Simulation summary

At the r²SCAN+rVV10 level, the reaction Cl* → Cl(g) (desorption of a radical) at a surface Si atom on otherwise H-covered (0001) surface of 4H-SiC (Si-H at a neighbouring site, 0.98 nm² periodic surface cell) (remark: not checked against measurements) shows a desorption energy, ΔE<sub>des</sub> of 4.87 eV.